Calculated properties

NpFe4P12 (Im-3, cubic) was studied in r²SCAN, where its electron density of states mass equals 13 m_e, its effective density of conduction states at 300 K equals 1.2e+21 per cm³, its distance to the next conduction band of its spin equals 0.00 eV, its distance to the conduction bottom of the other spin equals 0.65 eV, its hole mass equals 0.49 m_e and its hole density of states mass equals 0.30 m_e.